Simulation summary

Q: What does HISS give for orthorhombic CsCaHClF in Pmmm, No. 47 (remark: doubtful: the cell and its end members may not have kept one structure)?
A: The energy of mixing from CsCaHF2 and CsCaHCl2 in the P4/mmm structure is 47.23 meV/atom.

Q: What does DFT-r2SCAN give for orthorhombic Cs<sub>2</sub>Ca<sub>2</sub>H<sub>2</sub>Cl<sub>3</sub>F in Fmmm, No. 69 (remark: doubtful: the cell and its end members may not have kept one structure)?
A: The energy of mixing from CsCaHF2 and CsCaHCl2 in the P4/mmm structure is 28.81 meV/atom.

Q: What does DFT-HSE06 give for orthorhombic Cs<sub>2</sub>Ca<sub>2</sub>H<sub>2</sub>ClF<sub>3</sub> in Fmmm, No. 69 (remark: doubtful: the cell and its end members may not have kept one structure)?
A: The energy of mixing from CsCaHF2 and CsCaHCl2 in the P4/mmm structure is 33.63 meV/atom.